Crystal  Symmetry  Method  Remark  Result  experimental value
PtNi8  I4/mmm, no. 139  MEAM (force field)  -  elastic constant C44 131.6 GPa; ν_VRH 0.310; longitudinal wave velocity of the polycrystalline aggregate 5.348 km s⁻¹; polycrystalline transverse sound velocity 2.807 km s⁻¹; Debye temperature from elastic wave velocities 415.4 K  -
chalcopyrite zinc germanium diarsenide  -  GGA-PBEsol  -  elastic constant C44 52.10 GPa; ν_VRH 0.256; longitudinal wave velocity of the polycrystalline aggregate 4.780 km s⁻¹; polycrystalline transverse sound velocity 2.739 km s⁻¹; Debye temperature from elastic wave velocities 321.2 K  transverse speed of sound 2.73 km/s, Debye temperature 263 K (from elastic constants)
Co3Ni2Cu5  P3m1  EAM (force field)  -  elastic constant C44 44.55 GPa; ν_VRH 0.320  -
Ta5W2  R-3m, no. 166  EAM (force field)  -  elastic constant C44 78.54 GPa; ν_VRH 0.324; longitudinal wave velocity of the polycrystalline aggregate 4.386 km s⁻¹; polycrystalline transverse sound velocity 2.236 km s⁻¹; Debye temperature from elastic wave velocities 288.4 K  -
Ga3AlSe4  P3m1, no. 156  PET-MAD-S 1.6+D3(BJ) (machine-learned potential)  -  elastic constant C44 9.04 GPa; ν_VRH 0.249  -
CaTi2Ga4  I4/mmm  PET-OMat-S (machine-learned potential)  -  elastic constant C44 48.04 GPa; ν_VRH 0.221; longitudinal wave velocity of the polycrystalline aggregate 5.157 km s⁻¹; polycrystalline transverse sound velocity 3.087 km s⁻¹; Debye temperature from elastic wave velocities 388.2 K  -
GaAl4N2As3  R3m, no. 160  PET-OMAD-S (machine-learned potential)  -  elastic constant C44 35.34 GPa; ν_VRH 0.339; hardness (Vickers, empirical estimate) 4.785 GPa; longitudinal wave velocity of the polycrystalline aggregate 5.656 km s⁻¹; polycrystalline transverse sound velocity 2.792 km s⁻¹; Debye temperature from elastic wave velocities 358.9 K  -
Mg2Rh3Ge2  R-3m, no. 166  PET-MAD-S 1.6 (machine-learned potential)  -  elastic constant C44 57.50 GPa; ν_VRH 0.335; longitudinal wave velocity of the polycrystalline aggregate 4.884 km s⁻¹; polycrystalline transverse sound velocity 2.431 km s⁻¹; Debye temperature from elastic wave velocities 324.8 K  -
Sc2CF2  P-3m1, no. 164  PET-MAD-S 1.6+D3(BJ) (machine-learned potential)  -  elastic constant C44 59.95 GPa; ν_VRH 0.186  -
Ti2Nb2CN3  P4mm, no. 99  PET-OMat-S (machine-learned potential)  -  elastic constant C44 113.5 GPa; ν_VRH 0.276; longitudinal wave velocity of the polycrystalline aggregate 8.405 km s⁻¹; polycrystalline transverse sound velocity 4.679 km s⁻¹; Debye temperature from elastic wave velocities 708.1 K  -
Cd6Se5Te  P31m, no. 157  PET-OMAD-S (machine-learned potential)  -  elastic constant C44 12.10 GPa; ν_VRH 0.370; longitudinal wave velocity of the polycrystalline aggregate 3.431 km s⁻¹; polycrystalline transverse sound velocity 1.560 km s⁻¹; Debye temperature from elastic wave velocities 170.3 K  -
W2Fe3Si  P63/mmc, no. 194  r²SCAN  doubtful  elastic constant C44 121.2 GPa; ν_VRH 0.260; longitudinal wave velocity of the polycrystalline aggregate 5.832 km s⁻¹; polycrystalline transverse sound velocity 3.320 km s⁻¹; Debye temperature from elastic wave velocities 471.7 K  -
Co7Ni2  P-31m, no. 162  PET-OMat-S (machine-learned potential)  -  elastic constant C44 83.72 GPa; ν_VRH 0.257; longitudinal wave velocity of the polycrystalline aggregate 5.732 km s⁻¹; polycrystalline transverse sound velocity 3.279 km s⁻¹; Debye temperature from elastic wave velocities 490.4 K  -
Cs2PdH4  I4/mmm  AM05  -  elastic constant C44 4.61 GPa; ν_VRH 0.307; longitudinal wave velocity of the polycrystalline aggregate 2.197 km s⁻¹; polycrystalline transverse sound velocity 1.160 km s⁻¹; Debye temperature from elastic wave velocities 132.1 K  -
IrNiSi  F-43m, no. 216  GGA-PBEsol  -  elastic constant C44 68.88 GPa; ν_VRH 0.342; longitudinal wave velocity of the polycrystalline aggregate 5.442 km s⁻¹; polycrystalline transverse sound velocity 2.668 km s⁻¹; Debye temperature from elastic wave velocities 376.1 K  -
BaSrBiF2  I4mm, no. 107  SevenNet-0 (machine-learned potential)  -  elastic constant C44 14.99 GPa; ν_VRH 0.311; longitudinal wave velocity of the polycrystalline aggregate 3.013 km s⁻¹; polycrystalline transverse sound velocity 1.578 km s⁻¹; Debye temperature from elastic wave velocities 175.9 K  -
Ru2Co2NiAl5  R-3m, no. 166  SevenNet-l3i5 (machine-learned potential)  -  elastic constant C44 66.70 GPa; ν_VRH 0.343; longitudinal wave velocity of the polycrystalline aggregate 6.502 km s⁻¹; polycrystalline transverse sound velocity 3.179 km s⁻¹; Debye temperature from elastic wave velocities 458.6 K  -
VNi3  P63/mmc  SevenNet-l3i5 (machine-learned potential)  -  elastic constant C44 38.28 GPa; ν_VRH 0.386; longitudinal wave velocity of the polycrystalline aggregate 5.604 km s⁻¹; polycrystalline transverse sound velocity 2.415 km s⁻¹; Debye temperature from elastic wave velocities 364.7 K  -
MnPd3Al4  P4/mmm, no. 123  r²SCAN  doubtful  elastic constant C44 97.95 GPa; ν_VRH 0.324; longitudinal wave velocity of the polycrystalline aggregate 5.550 km s⁻¹; polycrystalline transverse sound velocity 2.834 km s⁻¹; Debye temperature from elastic wave velocities 390.5 K  -
Zr2Si2TeS  P4mm, no. 99  GGA-PBEsol  -  elastic constant C44 64.13 GPa; ν_VRH 0.201; longitudinal wave velocity of the polycrystalline aggregate 5.721 km s⁻¹; polycrystalline transverse sound velocity 3.499 km s⁻¹; Debye temperature from elastic wave velocities 431.4 K  -
NbAlC  P4/nmm  PET-OMAD-S (machine-learned potential)  doubtful: the cell is unstable against strain in DFT  elastic constant C44 64.25 GPa; ν_VRH 0.275; longitudinal wave velocity of the polycrystalline aggregate 6.847 km s⁻¹; polycrystalline transverse sound velocity 3.814 km s⁻¹; Debye temperature from elastic wave velocities 538.6 K  -
MgScAu2  P63/mmc  PET-OMAD-S (machine-learned potential)  -  elastic constant C44 28.89 GPa; ν_VRH 0.333; longitudinal wave velocity of the polycrystalline aggregate 3.925 km s⁻¹; polycrystalline transverse sound velocity 1.962 km s⁻¹; Debye temperature from elastic wave velocities 246.3 K  -
BaNi3  R-3m, no. 166  SevenNet-l3i5 (machine-learned potential)  -  elastic constant C44 11.07 GPa; ν_VRH 0.356  -
MgPt4Pd4  I4/mmm, no. 139  MACE-MPA-0 (machine-learned potential)  -  elastic constant C44 96.83 GPa; ν_VRH 0.343; longitudinal wave velocity of the polycrystalline aggregate 4.205 km s⁻¹; polycrystalline transverse sound velocity 2.054 km s⁻¹; Debye temperature from elastic wave velocities 275.6 K  -